Computed values

r2SCAN run on K2Rh3S4 in Fmmm finished: V_zz at the K nucleus = -0.89 ×10²¹ V/m², K quadrupolar asymmetry parameter η_Q = 0.10, magnitude of the K quadrupole coupling constant = 1.29 MHz, max. NQR freq. (K) = 0.647 MHz, V_zz at the S nucleus = -4.98 ×10²¹ V/m², S quadrupolar asymmetry parameter η_Q = 0.07